DFT results

## Ge3SnSi2N8 (space group R-3m)
PET-OMAD-S (machine-learned potential) results
Voigt–Reuss–Hill shear modulus: 174.8 GPa
Hill Young's modulus E_H: 421.8 GPa
second-order elastic constant C11: 497.8 GPa
second-order elastic constant C12: 124.1 GPa
second-order elastic constant C13: 99.14 GPa
second-order elastic constant C33: 517.1 GPa

## ordered Sn0.4Ge0.2Si0.4 (space group Imm2, No. 44)
MACE-MPA-0 (machine-learned potential) results
Voigt–Reuss–Hill shear modulus: 20.08 GPa
Hill Young's modulus E_H: 54.30 GPa
VRH Poisson's ratio: 0.352
calculated Vickers hardness (empirical relation): 3.032 GPa

## Sn3HfS5Se2Te (space group P1, No. 1)
PET-MAD-S 1.6 (machine-learned potential) results
Voigt–Reuss–Hill shear modulus: 22.91 GPa
Hill Young's modulus E_H: 58.01 GPa
largest normal-mode wavenumber at the simulation cell's Brillouin-zone center: 315.6 cm^-1
Sn4S5Se2Te–Hf4S5Se2Te mixing energy (Cm endmembers as reference): 22.27 meV per atom

## TlLi2NaTe3 (space group P4/mmm, No. 123)
DFT (r2SCAN) results
Voigt–Reuss–Hill shear modulus: 9.51 GPa
Hill Young's modulus E_H: 25.49 GPa